Computed values

A molybdenum-on-gallium substitution (Mo_Ga) in ordered Ga0.125Al0.875N (Cm) (alloy with an ordered atomic arrangement) was studied in r2SCAN, where its net atomic charge of Mo from Bader analysis, defect charge state +3 equals 2.33 e, its net atomic charge of Mo from Bader analysis, defect charge state +2 equals 2.09 e, its net atomic charge of Mo from Bader analysis, defect charge state +1 equals 1.83 e, its net atomic charge of Mo from Bader analysis, defect charge state -1 equals 1.11 e and its net atomic charge of Mo from Bader analysis, defect charge state -2 equals 0.69 e.
Within r2SCAN, Mo on Ge's site in diamond-cubic Ge (Fd-3m) (remark: this charge state isn't settled) is found to have a net atomic charge of Mo from Bader analysis, defect charge state -1 of 0.45 e.